Computed values

## scandium sulfide (Sc₆S₅) [C2/m, no. 12]
LDA results
density of states within about 0.4 eV of the Fermi level: 0.519 states/eV per atom

## TiTa2Nb5 [I4/mmm], neutral Nb-on-Ti antisite, 32-atom cell
r²SCAN results
density of states within about 0.4 eV of the Fermi level: 1.431 states/eV per atom

## SrMg₆Al₂ intermetallic [P4/mmm, no. 123], neutral aluminum vacancy (V(Al)), 72-atom host supercell
WC results
density of states within about 0.4 eV of the Fermi level: 0.449 states/eV per atom

## ruthenium niobium oxide (RuNbO₄) [P4̄2₁m, no. 113], nitrogen atom occupying an oxygen lattice site (N(O)) (next to 1 Nb and 2 Ru), 1 of 16 replaced
GGA-PBEsol results
density of states within about 0.4 eV of the Fermi level: 0.310 states/eV per atom

## titanium vanadium antimonide (TiV₅Sb₂) [P4̄m2, no. 115], neutral vanadium vacancy (Vac(V)) (site 1 of 2), 32-atom host supercell
r2SCAN+SOC results
density of states within about 0.4 eV of the Fermi level: 0.955 states/eV per atom

## NbSn₅ intermetallic [Pmma, no. 51]
HSE12s results
density of states within about 0.4 eV of the Fermi level: 0.387 states/eV per atom

## Nb2C [P-3m1]
HISS results
density of states within about 0.4 eV of the Fermi level: 0.223 states/eV per atom

## ZrTi2PdO [I4/mcm]
r²SCAN results
density of states within about 0.4 eV of the Fermi level: 0.761 states/eV per atom

## C₄HfSiTi₆ [P6̄m2, no. 187]
r²SCAN results
density of states within about 0.4 eV of the Fermi level: 0.432 states/eV per atom

## MgSc₁₄Hf intermetallic [P4/mmm, no. 123], neutral scandium interstitial (Scᵢ), 32-atom host supercell
HSE results
density of states within about 0.4 eV of the Fermi level: 1.012 states/eV per atom

## lanthanum ruthenium telluride (La₃RuTe) [C2/m, no. 12], iodine atom occupying a tellurium lattice site (I(Te)), 1 of 6 replaced
r²SCAN results
remark: doubtful: the cells may differ in a second way, such as a distortion that only some of them made, so their differences needn't come from the stated change
density of states within about 0.4 eV of the Fermi level: 0.692 states/eV per atom

## TiNbTa₈Mo₂ intermetallic [P1̄, no. 2]
WC results
density of states within about 0.4 eV of the Fermi level: 1.126 states/eV per atom